Crystal & Space group & System & Functional & Remark & O 1s core-level shift relative to the same site in the perfect crystal [eV] & O 1s core-level shift with respect to the site-averaged pristine bulk value [eV] \\
\hline
monoclinic InGaZnO$_{4}$ & P2/m, no. 10 & $\mathrm{Sn_{In}}$–$\mathrm{Va_{In}}$, Ga and Zn ordered in rows, charge -2, on the In site with 6 O at 2.15 to 2.21 Å and the In site with 6 O at 2.17 to 2.23 Å, atom: O with 1 Zn at 1.88 Å and 2 In at 2.06 Å, 2.4 Å from the defect & PBEsol ΔSCF on r²SCAN geometries & such values missed their lab check & -1.49 & -1.73 \\